Simulation summary

At the DFT (LDA) level, GeSb2S2Te2 in R3m, rhombohedral (remark: doubtful) shows a hole mass (harmonic mean over directions) of 0.761 m_e.

According to DFT (PBE), a neutral tin monovacancy (V_Sn) in Ag6InSn in Pmm2, orthorhombic (vs. pure elements, 32 atoms/cell) (remark: doubtful) has a formation energy of -0.49 eV.

At the PW91 level, a sheet of CdI2-type MgI2 in P-3m1 (1 layer) shows a hole mass (harmonic mean over directions) of 0.601 m_e.

According to DFT (PBEsol), the (100) facet of ordered Sc0.8In0.2N in C2/m, monoclinic (4.6 Å thick layer) has a work function of 3.67 eV.